Calculated properties

WMnMg2O6 in R3, rhombohedral (start: HSE06) was studied in G0W0@HSE06, where its band gap by G0W0 from HSE06 equals 3.98 eV, its least direct gap within one spin by G0W0 from HSE06 equals 4.03 eV, its splitting of the conduction edge between the spins by G0W0 from HSE06 equals 0.00 eV and its splitting of the valence edge between the spins by G0W0 from HSE06 equals 0.00 eV.